DFT results

Crystal, Symmetry, Theory, Result
orthorhombic RuLa, Pnma, r²SCAN, ε′(633 nm) 1.6; imaginary part of the dielectric function at 633 nm 25
monoclinic Cs8O3Cl2, C2/m, r²SCAN+rVV10, Cs–O nearest-neighbor distance 2.78 Å; Cs–Cl nearest-neighbor distance 3.44 Å
monoclinic CuIr3Rh4, C2/m, r²SCAN, L* 91; color coordinate a* 0.00; yellowness (b*) 2; C*ab 2
monoclinic PuSc2Cs3S6, C2/m, r²SCAN+rVV10, electron effective mass at 7° from the a axis 2.2 m_0; electron effective mass me* along the b direction 2.5 m_0; electron mass 7° off the ab-plane normal 3.6 m_0